DFT results

Task: estimate the r2SCAN result for orthorhombic Co$_{2}$CuGe$_{2}$ [Pmma, #51].
Answer: mean Bader charge (Co) -0.10 e, mean Bader charge (Cu) 0.01 e and mean Bader charge (Ge) 0.09 e